Crystal & Case & Method & Remark & Result \\
\hline
hcp Re (11$\bar{2}$1)[1$\bar{1}$00] symmetric tilt boundary & - & r2SCAN + Landauer transport & this method missed its lab check & Sharvin-corrected specific resistance 0.955 fΩ m²; average reflection probability R 52.4 %; area-normalized Landauer conductance 0.5486 ×10¹⁵ S/m² \\
TiN(111) (B1, N-terminated)/Rh(111) (A1) heterojunction & lower crystal first, 7:9 ratio of surface cells, max. strain 0.9%, 19° between close-packed directions of adjacent crystals & PBEsol + Landauer transport & the same calculation in r2SCAN missed its lab check on sharp joins of pure metals; an idealized interface & Sharvin-corrected specific resistance 1.28 fΩ m²; mean electron reflection coefficient for incidence from the bottom TiN layer 60.0 %; ⟨R⟩ for electrons impinging from the top Rh lead 75.8 %; area-normalized Landauer conductance 0.5307 ×10¹⁵ S/m² \\
Cu(fcc)/Mo(bcc, 7 ML)/Cu(fcc) stack in the (111)/(110)/(111) orientation & layers given from bottom to top, coincidence supercell of 10:8:10 surface cells, strain ≤ 1.1%, close-packed directions rotated by 6° then 6° from one crystal to the next, both leads in the same orientation & r2SCAN + Landauer transport & this method missed its lab check on sharp joins of pure metals; an idealized interface & Sharvin-corrected specific resistance 2.03 fΩ m²; average reflection probability R 69.3 %; area-normalized Landauer conductance 0.3409 ×10¹⁵ S/m² \\
the Σ67 (972)[-111] symmetric tilt grain boundary in fcc Rh & - & LAK + Landauer transport & the same calculation in r2SCAN missed its lab check & Sharvin-corrected specific resistance 0.346 fΩ m²; average reflection probability R 44.6 %; area-normalized Landauer conductance 1.291 ×10¹⁵ S/m² \\
the W-rich antiphase boundary on (0 0 1) with displacement vector 1/3[0 0 -1] in C11b WSi2 & - & LAK + Landauer transport & the same calculation in r2SCAN missed its lab check on pure metals' clean boundaries; sensitive to the cell, as the crystal has few channels & Sharvin-corrected specific resistance 13.8 fΩ m²; average reflection probability R 63.6 %; area-normalized Landauer conductance 0.04617 ×10¹⁵ S/m² \\
Ir/TiN/Ir via interface, fcc Ir(111) on both sides, with 4 atomic planes of rock-salt TiN(001) & layers given from bottom to top, coincidence supercell of 16:11:16 surface cells, strain ≤ 2.4%, close-packed directions rotated by 4° then 4° from one crystal to the next, both leads in the same orientation & LAK + Landauer transport & the same calculation in r2SCAN missed its lab check on sharp joins of pure metals; an idealized interface; a lower structure may exist & Sharvin-corrected specific resistance 2.70 fΩ m²; average reflection probability R 83.5 %; area-normalized Landauer conductance 0.3094 ×10¹⁵ S/m² \\
Σ3 [1$\bar{1}$0] (11$\bar{1}$)/($\bar{1}$$\bar{1}$5) asymmetrical tilt grain boundary in bcc tungsten & - & r2SCAN + Landauer transport & this method missed its lab check & Sharvin-corrected specific resistance 1.21 fΩ m²; electron reflection coefficient R (mean), (11$\bar{1}$) side incidence 50.0 %; electron reflection coefficient R (mean), ($\bar{1}$$\bar{1}$5) side incidence 51.9 %; area-normalized Landauer conductance 0.4209 ×10¹⁵ S/m² \\
the Σ9 (221)[1-10] symmetric tilt grain boundary in fcc Cu & - & r2SCAN + Landauer transport & this method missed its lab check & Sharvin-corrected specific resistance 0.248 fΩ m²; average reflection probability R 22.1 %; area-normalized Landauer conductance 0.8884 ×10¹⁵ S/m² \\